DFT results

formula & case & functional & remark & stable defect charge at EF = EV of 1L-WSe₂ [e] & q_stable (EF = E_CBM of monolayer WSe₂) [e] \\
\hline
V_O near the a-Al₂O₃/1L-WSe₂ interface & 4.9 Å into the amorphous Al2O3 from interface 2, at a site bonded to 3 Al & r2SCAN+rVV10 & one site in one model; shallow levels aren't counted; a lower structure may be missing & 2 & 0.00 \\